Calculations on ordered Hf1.5Ti0.5V3Mo2 (No. 8) with PET-MAD-S 1.6 (machine-learned potential) yield a G_VRH of 31.80 GPa, a VRH Young's modulus of 89.18 GPa, a maximum zone-centre phonon frequency ω_max of the modelled cell of 254.3 cm⁻¹, a ΔE_mix vs. R-3m Ti2V3Mo2 and R-3m Hf2V3Mo2 of 3.078 meV atom⁻¹, a Poisson's ratio (Hill) of 0.402 and a polycrystalline longitudinal elastic wave velocity vl of 4.531 km/s.
With PET-OMat-S (machine-learned potential), we obtain for Ni2Y7TeSe (No. 44) a G_VRH of 31.68 GPa, a VRH Young's modulus of 80.82 GPa, a maximum zone-centre phonon frequency ω_max of the modelled cell of 168.7 cm⁻¹, a ΔE_mix vs. Imm2 Y7Ni2Te2 and Imm2 Y7Ni2Se2 of -1.344 meV atom⁻¹, a Poisson's ratio (Hill) of 0.276 and a polycrystalline longitudinal elastic wave velocity vl of 4.270 km/s.
Calculations on ordered Sn0.5Ge0.5Si2N4 (No. 6) with MACE-MPA-0 (machine-learned potential) yield a G_VRH of 79.60 GPa, a VRH Young's modulus of 205.8 GPa, a maximum zone-centre phonon frequency ω_max of the modelled cell of 958.6 cm⁻¹, a ΔE_mix vs. Pm SnSi2N4 and Pm GeSi2N4 of 15.88 meV atom⁻¹, a Poisson's ratio (Hill) of 0.293 and a Vickers hardness (empirical model) of 12.02 GPa.
Calculations on Al2B4SbPAs4 (No. 8) with PET-OMAD-S (machine-learned potential) yield a G_VRH of 60.74 GPa, a VRH Young's modulus of 151.7 GPa, a maximum zone-centre phonon frequency ω_max of the modelled cell of 652.4 cm⁻¹, a ΔE_mix vs. Imm2 AlB2PAs2 and Imm2 AlB2SbAs2 of 21.37 meV atom⁻¹, a Poisson's ratio (Hill) of 0.248 and a Vickers hardness (empirical model) of 9.171 GPa.